| Formula | Space group | System | Theory | Remark | Result | experiment |
|---|---|---|---|---|---|---|
| Ti2SrO5 | C2 | neutral vacancy on the O sublattice (site 5 of 8), supercell of 48 atoms | HSE06 hybrid DFT | - | calculated widest band gap in the vicinity of the Fermi level 2.168 eV; calculated E_LUMO − E_HOMO 1.518 eV; net spin magnetisation per cell 2 μ_B; maximum site-projected spin moment 0.743 μ_B | - |
| Al2PtCa | - | (11-20)-oriented film, roughly 9 angstroms thick, using the ordered phase's crystallographic axes, outermost aluminum atoms replaced by gallium | DFT (PBEsol) | - | density of electronic states g(E) within roughly 0.2 eV on either side of the Fermi level 0.475 states/eV per atom | - |
| Al5Ru6Nb | Immm | (001) facet, t_film = 19.1 Å | SG4 | doubtful: it includes the strain energy of another functional's geometry | surface energy 2.6 J m-2 | - |
| ScSbSe3 | R3m | free-standing 2D crystal, 1L | rev-vdW-DF2 | - | cleavage energy E_cl 0.4 J m-2 | - |
| Nb2PdTe6 | - | substitutional Sn impurity at the Nb site in a sheet, 1 out of 6 | r2SCAN meta-GGA | - | density of electronic states g(E) within roughly 0.4 eV on either side of the Fermi level 0.339 states/eV per atom | - |
| In3Ag5 | P3m1 | substitutional Ni impurity at the Ag site (site 3 of 5), 1 out of 20 | HSE06 hybrid DFT | - | density of electronic states g(E) within roughly 0.4 eV on either side of the Fermi level 0.312 states/eV per atom | - |
| Cd3CoO4 | Pm-3m | - | DFT (PBEsol) | not the ground state | average volume per atom 12 Å3/atom | - |
| In2Ba3As4 | C2/m | (110) facet, t_film = 12.5 Å | r2SCAN meta-GGA | - | VBM depth below vacuum 3.7 eV | - |
| LiNbO3-type zinc metastannate | R3c | substitutional In impurity at the Zn site, 1 out of 8 | OFR2 | - | calculated widest band gap in the vicinity of the Fermi level 1.076 eV; calculated E_LUMO − E_HOMO 0.000 eV | undoped ZnSnO3 (R3c): band gap = 3.4 eV |
| GaIr2LaGe | P4/nmm | (100) facet, t_film = 12.6 Å | rev-vdW-DF2 | - | workfunction 4.0 eV | - |
| Al4PAs3 | P3m1 | (11-20) surface, 9.9 Å film | DFT-LDA | - | electron affinity 4.0 eV | - |
| La2FeZnO6 | R-3 | Sr substituting for La, 1 in 8 | r2SCAN meta-GGA | doubtful: the cells may differ in a second way, such as a distortion that only some of them made, so their differences needn't come from the stated change | energy of substitution 2.2 eV | - |
| tungsten dinitride | P6_422 | (10-11) facet, t_film = 11.9 Å | HSE06 hybrid DFT | - | electron affinity 4.6 eV | - |
| ordered MgSe0.5Te0.5 | I-42d | (110) facet, t_film = 13.1 Å | r2SCAN+D4 | - | surface energy 0.5 J m-2 | - |
| AlGa6CN6 | C2 | close dopant pair | r2SCAN+D3(BJ)-ATM | doubtful | pairwise interaction energy ΔE_int (positive = repulsive) -0.986 eV | - |
| InAg2Mg | Fm-3m | (110) facet, t_film = 4.7 Å | PET-OMat-S (machine-learned potential) | - | surface energy 0.6 J m-2 | - |
| In3SbSe2 | I4/mmm | neutral interstitial Se, supercell of 30 atoms | r2SCAN meta-GGA | - | largest displacement magnitude among host-lattice atoms 1.611 angstrom | - |
| Y6C2N | C2/m | (010) facet, t_film = 5.3 Å | r2SCAN meta-GGA | - | average nearest-neighbor distance 2.288 angstrom; slab thickness d between the centres of the outermost atoms 3.714 angstrom; separation of the closest pair of atoms 2.189 angstrom | - |
| Ti2CaSrO6 | I-42m | (100) facet, t_film = 8.1 Å | r2SCAN meta-GGA | - | electron affinity 3.6 eV | - |
| ZrRb2Br5Cl | I4mm | - | SevenNet-0 (machine-learned potential) | - | highest zone-center phonon frequency of the computed cell 279.9 1/cm; mixing energy relative to Rb2ZrBr6 and Rb2ZrCl6 in the Fm-3m structure -0.197 meV per atom | - |
| GaNi3C | R-3m | - | r2SCAN meta-GGA | - | a-axis lattice constant 5.297 angstrom; unit cell dimension c 6.485 angstrom; volumetric mass density 8.149 g/cm³; average nearest-neighbor distance 2.028 angstrom; C–neighbour distance averaged over the 6 closest atoms 1.873 angstrom | - |
| orthorhombic ruthenium diboride | - | (110) facet, t_film = 7.3 Å | MS0 | doubtful: it includes the strain energy of another functional's geometry | surface energy 2.3 J m-2 | - |
| Tl2YNaCl6 | R-3 | (11-20) facet, t_film = 3.8 Å | HISS | - | VBM depth below vacuum 7.4 eV | - |
| D022 niobium trialuminide | - | substitutional Ge impurity at the Al site (site 2 of 2), 1 out of 27 | r2SCAN meta-GGA | - | a-axis lattice constant 3.832 angstrom; unit cell dimension c 8.550 angstrom; average nearest-neighbor distance at the 12-coordinate dopant site 2.830 angstrom; lattice volume change on a per-atom basis -0.148 % | - |
| Hf2ZrTiPt4S16 | C2/m | - | SOGGA11-X | doubtful: it includes the strain energy of another functional's geometry | mixing energy relative to HfZrPt2S8 and HfTiPt2S8 in the P2/m structure 0.026 meV per atom | - |
| Al4Ni5Zr | P4/mmm | (110) facet, t_film = 8.2 Å | HISS | - | density of electronic states g(E) within roughly 0.2 eV on either side of the Fermi level 0.417 states/eV per atom | - |
| wurtzite GaAs | P63mc | Cl substituting for As, 1 in 24 | DFT (PBEsol) | - | calculated widest band gap in the vicinity of the Fermi level 0.325 eV; calculated E_LUMO − E_HOMO 0.000 eV | undoped GaAs (phase not stated): band gap = 1.43 eV (E0 gap) |
| HfCu2Sr2Se5 | C2/m | substitutional Co impurity at the Cu site, 25% Co-doped | HSE06 hybrid DFT | - | calculated widest band gap in the vicinity of the Fermi level 0.644 eV; calculated E_LUMO − E_HOMO 0.644 eV; net spin magnetisation per cell 2 μ_B; maximum site-projected spin moment 1.973 μ_B | - |
| InNb4C2O | P-6m2 | neutral vacancy on the Nb sublattice (6-fold site), 32-atom supercell, referenced to the pure elements | TM | doubtful: it includes the strain energy of another functional's geometry | energy of formation 1.3 eV | - |
| Zn2Si2PAs3 | C2 | Te substituting for P, 1 in 4 | r2SCAN meta-GGA | - | a-axis lattice constant 12.26 angstrom; b lattice parameter 5.588 angstrom; unit cell dimension c 5.609 angstrom; average nearest-neighbor distance at the 4-coordinate dopant site 2.626 angstrom; lattice volume change on a per-atom basis 2.649 % | - |
| BaCa2Br6 | P-31m | - | DFT (PBEsol) | - | effective mass of electrons 0.34 m_0 | - |
| Rb2Ni3S4 | Fmmm | - | MACE-MPA-0 (machine-learned potential) | - | ΔH_f -0.7 eV per atom | - |